First-principles data

Compound; Space group; Case; Functional; Resistivity at 300 K [μΩ cm]; expt.
HfPdAgSi2; #119; -; DFT (PBEsol); 26.6; -
Nb2TaMo; #12; -; DFT (r2SCAN); 12.7; -
WNb2C3; #38; -; DFT (r2SCAN); 62.9; -
ordered Hf0.5Zr0.5W2; #216; -; DFT (PBEsol); 11.4; -
PtIr2Cu; #123; -; DFT (PBEsol); 8.1; -
Zr4InO2Se; P-6m2; -; DFT (PBEsol); 119.1; -
CoNiGe2; #26; -; DFT (PBEsol); 49.6; -
Pt2CuAl2; #156; -; DFT (r2SCAN); 14.6; -
SrNiRuGe2; #119; -; DFT (r2SCAN); 19.8; -
Hf3NbAl2C2; #156; -; DFT (r2SCAN); 26.2; -
Zr2CSb; #166; -; DFT (r2SCAN); 38.2; -
WC-type MoP; -; under biaxial strain of +2% in the (11-20) plane, other dimensions fixed; DFT (r2SCAN); 13.2; -
TiTaSi4; #22; -; DFT (r2SCAN); 11.9; -
WMo2; P4/mmm; -; DFT (PBEsol); 6.1; -
MoRu3; #194; -; DFT (PBEsol); 18.9; -
BaNiSn3; #107; in the unit cell of SrNiSn3; DFT (r2SCAN); 18.6; -
Ti3Mo3IrCu; #146; -; DFT (PBEsol); 88.0; -
SrLaSi4; I-4m2; -; DFT (PBEsol); 30.5; -
ScPt5P; #123; -; DFT (PBEsol); 15.6; -
Ni6SnAs; P4/mmm; -; DFT (r2SCAN); 31.9; -
Pt; -; -; DFT (r2SCAN); 10.1; resistivity = 10.7 μΩ cm (bulk value)
Sc3AlO; Cmmm; -; DFT (PBEsol); 39.8; -
HfTiNbAu; #99; -; DFT (r2SCAN); 29.1; -
Ta4SiCN2; #25; -; DFT (PBEsol); 65.2; -